Simulation summary

Compound, System, Functional, Remark, Thermochemical reaction threshold ΔE(0 K) [eV]
the gas-phase dissociative electron attachment e⁻ + IrCp(NCMe) → Ir(NCMe)⁻ (rearranged) + Cp, NCMe: acetonitrile, B2GP-PLYP-D3(BJ)//ωB97X-D3(BJ), not checked against measurements; a ground state's spin is unsure, 3.82